Simulation summary

Q: What does DFT-r2SCAN give for an O atom (bonded to 1 In, 2 Ga and 1 Zn at 1.88 to 2.22 Å) in low-density a-InGaZnO4 model with ρ = 5.24 g·cm⁻³ (quenched, defect-free, sample ID 3) (remark: such values missed their lab check; a learned potential made the glass)?
A: The ¹⁷O quadrupolar coupling constant C_Q is 2.23 MHz and the quadrupolar asymmetry parameter ηQ is 0.76.